We ran r²SCAN on Zr4SnS8 (R-3m) and found that its L* (CIELAB colour) is 61, its CIE 1976 a* coordinate is -4, its CIELAB b* is -10 and its C* is 10.